First-principles data

According to DFT-r2SCAN, Heusler VCo2Si(110) surface has a surface formation energy of 2.5 J/m2.

According to DFT-r2SCAN, Os5Ti3Ge2(11-26) surface [R-3m, No. 166] has a surface formation energy of 2.9 J/m2.

At the r2SCAN+rVV10 level, Sc23GdTe12S24(010) surface [Pmm2, No. 25] shows a surface formation energy of 0.6 J/m2.

At the DFT-r2SCAN level, Sr12Ge3SiO8(101) surface [P42/nmc, No. 137] (remark: perhaps lowered by a distortion) shows a surface formation energy of 0.8 J/m2.

According to r2SCAN+rVV10, GeNbSe(20-1) surface [C2/m, No. 12] has a surface formation energy of 0.7 J/m2.

At the r2SCAN+rVV10 level, Cd6Hg3Li2GeTe4Se8(001) surface [P222, No. 16] shows a surface formation energy of 0.3 J/m2.

According to DFT-r2SCAN, OsScLaBaSiO3(001) surface [P4/nmm, No. 129] has a surface formation energy of 0.6 J/m2.

At the DFT-PBEsol level, Mo2NbO3(110) surface [P4/mmm, No. 123] shows a surface formation energy of 2.4 J/m2.